{"formula": "alpha-Al₂O₃", "case": "Hf–N complex (HfAl–NO), charge -1, spin 1/2, about C1 symmetry, nucleus: O with 4 Al at 1.85 to 1.98 Å, 3.36 Å from the atom with the most spin", "xc": "PBEsol on HSE06 geometries", "isotropic ¹⁷O hyperfine coupling a [MHz]": -29.7, "axial ¹⁷O hyperfine coupling b (A∥ = a + 2b) [MHz]": -1.08, "quadrupole coupling eQVzz/h of ¹⁷O [MHz]": 2.11, "net spin on the atom (in its Voronoi cell) [electrons]": 0.027}